Calculated properties

- SnCrAsO6 (P4_2nm): r²SCAN+U sizes of spin moments (with spin-orbit coupling, Cr) 2.43 μB
- MnTl2LiI6 (P-1): r²SCAN+U+rVV10 sizes of spin moments (with spin-orbit coupling, Mn) 4.40 μB, net spin moment (with spin-orbit coupling) 4.17 μB per formula unit
- PuTe (Pm-3m): r²SCAN+rVV10 sizes of spin moments (with spin-orbit coupling, Pu) 5.29 μB, net spin moment (with spin-orbit coupling) 5.87 μB per formula unit
- NaYbCO3F2 (Pnma): DFT (r2SCAN) sizes of spin moments (with spin-orbit coupling, Yb) 0.86 μB, net spin moment (with spin-orbit coupling) 0.91 μB per formula unit